Calculated properties

NiSn3 in P63/m, (0001) surface, 7.9 Å film | BLYP (remark: doubtful: it includes the strain energy of another functional's geometry) | surface energy 0.16 J/m²
Hf5TaC4N2 in P-3m1 | r2SCAN | lattice constant a 3.240 Å | lattice constant c 15.80 Å